With HSE06, we obtain for Hg₂Zn₃Se₂Te₃ (112̄0) [R3m] (thickness t = 8.6 Å) a computed band gap of 1.81 eV.